Calculated properties

amorphous ZrO2-doped Al2O3 (14.8 mol% ZrO2) / r²SCAN+rVV10 (remark: a learned potential made the glass) / Cahill-Pohl minimum thermal conductivity at 300 K 1.4 W/(m K) / Cahill-Pohl minimum thermal conductivity at high temperature 1.8 W/(m K) / longitudinal speed of sound 7.70 km/s / transverse speed of sound 4.23 km/s